Computed values

amorphous form of InGaZnO₄, O atom (bonded to 1 In, 2 Ga and 1 Zn; 3.82 Å from the defect) at interstitial H (charge -1; as H on metal; nearest metals Zn at 1.7 Å, Ga at 1.9 Å, In at 3.0 Å, In at 3.3 Å and Zn at 3.4 Å); r2SCAN (remark: such values missed their lab check; a learned potential made the glass; usually not the lowest form at this charge); quadrupole coupling C_Q of ¹⁷O -2.36 MHz; field-gradient asymmetry η 0.37